Computed values

Compound & Space group & System & Theory & Remark & Substitution energy [eV] \\
\hline
Zr5Ir3 & P63/mcm & Ni substituting for Ir, 1 in 12 & PET-OMat-S (machine-learned potential) & - & 1.3 \\
ZrMoN$_{2}$ & #187 & F-for-N substitution (next to 3 Mo and 2 Zr), on 1 of 16 sublattice sites & r²SCAN+SOC & - & -2.7 \\
skutterudite ThPt$_{4}$Ge$_{12}$ & - & Zn-for-Pt substitution, on 1 of 8 sublattice sites & r²SCAN+SOC & doubtful: it includes the strain energy of another functional's geometry & 1.9 \\
paramontroseite VO$_{2}$ & - & Mg-for-vanadium substitution, on 1 of 8 sublattice sites & DFT (PBEsol) & - & -0.2 \\
Ca$_{2}$AuCu & #123 & Ag-for-Cu substitution, on 1 of 8 sublattice sites & r2SCAN meta-GGA & - & -0.6 \\
marcasite-type RuN$_{2}$ & - & In-for-Ru substitution, on 1 of 8 sublattice sites & HSE06 hybrid DFT & - & 1.0 \\
W & - & substitutional Al impurity, on 1 of 32 sublattice sites & r2SCAN meta-GGA & - & -0.1 \\
low-temperature orthorhombic La$_{2}$CuO$_{4}$ & - & Pb-for-La substitution, on 1 of 8 sublattice sites & r²SCAN+SOC & doubtful: it includes the strain energy of another functional's geometry & 6.6 \\
chalcopyrite AgGaS2 & I-42d & V substituting for Ag, 1 in 8 & mBEEF & doubtful: it includes the strain energy of another functional's geometry & 0.3 \\
Ta$_{3}$W$_{3}$Mo & #8 & Re-for-W substitution (site 1 of 3), on 1 of 12 sublattice sites & DFT (PBEsol) & - & -0.3 \\
Pd$_{12}$CuIn$_{3}$ & #123 & Cd-for-In substitution (site 1 of 2), on 1 of 6 sublattice sites & r²SCAN+D3(BJ)-ATM+SOC & - & 0.8 \\
CaMo$_{2}$Ge$_{2}$C & #123 & N-for-C substitution, on 1 of 4 sublattice sites & HSE06 hybrid DFT & - & -0.9 \\
InBi & P4/nmm & As substituting for Bi, 1 in 16 & r2SCAN meta-GGA & doubtful: it relaxed to a cell whose proportions differ from the given one's by over 8% & 0.0 \\
Cu2CdSiS4 & Pmn21 & Fe substituting for Cu, 1 in 8 & TM & doubtful: it includes the strain energy of another functional's geometry & 0.8 \\
M'-GdTaO$_{4}$ & - & La-for-Ta substitution, on 1 of 4 sublattice sites & HSE06 hybrid DFT & doubtful: it includes the strain energy of another functional's geometry & 5.7 \\
elpasolite K$_{2}$NaCuF$_{6}$ & - & Au-for-Cu substitution, on 1 of 4 sublattice sites & optB88-vdW & doubtful: it includes the strain energy of another functional's geometry & 2.6 \\
BaRh$_{3}$Ge$_{2}$ & #191 & Sr-for-Ba substitution, on 1 of 6 sublattice sites & DFT (PBEsol) & - & -0.2 \\
NbVFe$_{2}$ & #123 & Ta-for-vanadium substitution, on 1 of 8 sublattice sites & r2SCAN meta-GGA & doubtful & 0.2 \\
Pd$_{2}$Ge & #157 & As-for-Pd substitution (11-fold site), on 1 of 18 sublattice sites & WC & doubtful: it includes the strain energy of another functional's geometry & 1.5 \\
Pd$_{5}$AuAl$_{6}$ & #10 & Ag-for-Pd substitution (site 2 of 3), on 1 of 20 sublattice sites & r2SCAN meta-GGA & - & 1.7 \\
orthorhombic ZnSiN$_{2}$ & #33 & In-for-Zn substitution, on 1 of 8 sublattice sites & r²SCAN+D4 & - & 3.2 \\
MgPd$_{14}$Sb & #123 & Cd-for-Pd substitution (site 1 of 5), on 1 of 28 sublattice sites & HSE06 hybrid DFT & - & -1.3 \\
Si$_{7}$C & #121 & N-for-C substitution, on 1 of 8 sublattice sites & r2SCAN meta-GGA & - & 0.1 \\
Ti2PdSi2 & C2/m & As substituting for Si (next to 3 Pd, 1 Si and 5 Ti), 1 in 12 & DFT-LDA & doubtful: it includes the strain energy of another functional's geometry & 0.6 \\
Sr$_{2}$Cu & #140 & Ni-for-Cu substitution, on 1 of 8 sublattice sites & PET-OMat-S (machine-learned potential) & - & 0.2 \\
KIO3 & R3c & Cd substituting for K, 1 in 6 & DFT (PBEsol) & - & 3.4 \\
TaPd$_{2}$ & #71 & Sn-for-Pd substitution, on 1 of 18 sublattice sites & AM05 & doubtful: it includes the strain energy of another functional's geometry & 0.5 \\
CrCo7 & Fm-3m & Mo substituting for Cr, 1 in 4 & MS0 & doubtful: it includes the strain energy of another functional's geometry & 0.0 \\
BaYSe2F & P4/mmm & La substituting for Y, 1 in 8 & HSE06 hybrid DFT & - & 0.5 \\
Th5Pb4 & P63/mcm & Sn substituting for Pb (8-fold site), 1 in 16 & r²SCAN+SOC & doubtful: it includes the strain energy of another functional's geometry & -0.3 \\
orthorhombic SrCuO$_{2}$ & - & Pd-for-Cu substitution, on 1 of 8 sublattice sites & r²SCAN+SOC & doubtful: it includes the strain energy of another functional's geometry & 0.5 \\
MgZr$_{12}$Al$_{3}$ & #123 & Pb-for-Al substitution (site 2 of 2), on 1 of 6 sublattice sites & vdW-DF2 & doubtful: it includes the strain energy of another functional's geometry & 1.1 \\